DFT results

| Compound | Symmetry | Method | Calculated energy band gap [eV] |
|---|---|---|---|
| V3PtGeSi3 | P4mm | r²SCAN | 0.00 |
| trigonal CuCdZnO3 | P-3m1 | r²SCAN | 0.00 |